Compound & Case & Method & Remark & Result \\
\hline
elementary step CF$_3$C(O)CC(CF$_3$)O* + * → CF$_2$C(O)CC(CF$_3$)O* + F* on Rh(211) & - & RPBE//rev-vdW-DF2 & not checked against measurements & reaction energy relative to isolated adsorbed species, without coadsorbate interactions -1.05 eV \\
bare Ru(0001) & reaction TaCl5 → TaCl4* + Cl*, 1.01 nm² cell & rev-vdW-DF2//r2SCAN+rVV10 & not checked against measurements & reaction energy from the separated reactants to the adsorbed products, with the surface annealed -4.12 eV \\
reaction of adsorbed Al(CH$_3$)$_2$ with adsorbed MoOF$_4$ to form adsorbed Al(CH$_3$)$_2$F and MoOF$_3$ on Mo(110) & - & optB88-vdW//rev-vdW-DF2 & this method puts whole depositions too far uphill; a pose with a barely broken bond is lower & reaction energy relative to isolated adsorbed species, without coadsorbate interactions -1.04 eV \\
Al(C$_2$H$_5$)Br* → AlBr* + C$_2$H$_5$* on Al/Sc-terminated Al$_3$Sc(111) & - & RPBE//rev-vdW-DF2 & this method puts whole depositions too far uphill & reaction energy relative to isolated adsorbed species, without coadsorbate interactions 0.40 eV \\
SiHCl(a) → SiH(a) + Cl(a) on the (110) face of CsCl-prototype RuSi terminated by both Ru and Si & - & RPBE//rev-vdW-DF2 & not checked against measurements & reaction energy relative to isolated adsorbed species, without coadsorbate interactions 0.76 eV \\
COOH* → CO$_2$* + H* on the Al-terminated Al$_3$Ta(110) surface & - & RPBE//rev-vdW-DF2 & not checked against measurements & reaction energy relative to isolated adsorbed species, without coadsorbate interactions 0.18 eV \\
non-crystalline HfO$_2$ with 6.7 surface OH groups per square nanometer & reaction [C5H7O2]* + HfCp(NMe2)3 → NMe2* + [C5H7O2]Hf(C5H5)(NMe2)2* (HfCp(NMe2)3 = (cyclopentadienyl)tris(dimethylamido)hafnium) at a full inhibitor layer of acetylacetone (enol) (bound by Hacac + OH* → C5H7O2* + H2O; 3.3 per nm²), less one molecule per cell,, cell footprint 1.19 nm² & r2SCAN+rVV10 & not checked against measurements; one patch of a glass that a learned potential made; other bonds change too & reaction energy to the adsorbed products, relative to the separated reactants -0.02 eV \\
amorphous TiO2 with 4.1 OH per nm² & reaction [C4H9S]* + HfCl4 → Cl* + [C4H9S]HfCl3 at a full inhibitor layer of butanethiol (bound by BuSH + OH* → C4H9S* + H2O; 2.7 per nm²), 1.46 nm² cell & ωB97M-V//r2SCAN+rVV10 & not checked against measurements; one patch of a glass that a learned potential made & ΔE, separated reactants → separated products 0.57 eV \\
methylated amorphous SiO$_2$ with 2.8 Si-CH$_3$/nm² and 1.4 OH/nm² (model of SiOCH) & reaction OH* + Hthd → thd* + H2O (Hthd = 2,2,6,6-tetramethyl-3,5-heptanedione (enol)), cell footprint 1.45 nm² & rev-vdW-DF2//r2SCAN+rVV10 & not checked against measurements; one patch of a glass that a learned potential made; the slab may have a lower form & ΔE, separated reactants → separated products -0.03 eV \\
β-phase Si$_3$N$_4$(0001) with surface group densities of 6.0 nm⁻² (NH$_2$) and 6.0 nm⁻² (NH) & reaction N-H* + N-SiH2Cl* → (N)2SiH2* + HCl (later ligand exchange; following N-H* + SiH2Cl2 → N-SiH2Cl* + HCl; the grafted Si is bonded to one NH of the surface), cell cross-section 1.50 nm² parallel to the surface & RPBE//r2SCAN+rVV10 & not checked against measurements & reaction energy to infinitely separated products (best site among those sampled) 1.13 eV \\
amorphous MoO$_3$ with 4.1 × 10¹⁴ OH/cm² (model of Mo native oxide) & reaction Hf(OtBu)4 → Hf(OtBu)3* + OtBu* (Hf(OtBu)4 = tetrakis(tert-butoxo)hafnium), cell footprint 1.46 nm² & optB88-vdW//r2SCAN+rVV10 & not checked against measurements; one patch of a glass that a learned potential made & reaction energy to the adsorbed products, relative to the separated reactants -2.20 eV \\
clean Si(001)-(2×1) surface & reaction H2O(g) → OH* + H* (dissociative adsorption; OH goes to the Si atom and H to the Ge atom) at neighbouring atoms of two dimers in one row (bare Si and bare Ge), cell cross-section 2.36 nm² parallel to the surface & r2SCAN+rVV10 & not checked against measurements; the path was followed in a higher electronic state & overall reaction energy, from the separated reactants to the product -2.17 eV \\